Ni at the (10-13)[1-210] symmetric tilt grain boundary in hcp Ru, substituting for Ru, 2.25 solute atoms per nm² by r2SCAN + Landauer transport (remark: this method missed its lab check on pure metals' clean boundaries; may not be converged) → ΔRA relative to the clean boundary 0.046 fΩ m², resistance-area product 0.365 fΩ m², 1 − T̄ (T̄ = mean electron transmission probability) 39.1 %, Landauer conductance per unit area 1.071 ×10¹⁵ S/m²